Simulation summary

compound	symmetry	case	functional	remark	isotropic component of the aluminum-27 hyperfine interaction [MHz]	²⁷Al anisotropic hyperfine constant b (A∥ = a + 2b) [MHz]
alpha-Al2O3	R-3c	Ru on Al's site, charge +2, spin 3/2, about C3 symmetry, nucleus: Al with 6 O at 1.82 to 2.05 Å, 3.6 Å from the atom with the most spin, mean of 3 alike	PBEsol on HSE06 geometries	the isotropic part lacks core polarization	2.10	0.70
wurtzite AlN	-	defect pair of oxygen replacing nitrogen and titanium replacing aluminum, charge +1, spin 1/2, about Cs symmetry, nucleus: Al with 3 N at 1.85 to 1.88 Å and 1 O at 1.93 Å, 3.08 Å from the atom with the most spin	PBEsol on HSE06 geometries	the isotropic part lacks core polarization	5.55	0.55